First-principles data

monoclinic intermetallic AuAgSn3 (C2)
functional: WC
formation energy: 0.0 eV/atom

tetragonal Ir2NiSi6 (iridium nickel silicide) (I4/mmm)
functional: PBEsol
formation energy: -0.5 eV/atom

ZrTaAlC (P3m1)
functional: LDA
formation energy: -0.7 eV/atom

orthorhombic CuScSn2O6 (copper scandium tin oxide) (Pmm2)
functional: PBEsol
formation energy: -1.8 eV/atom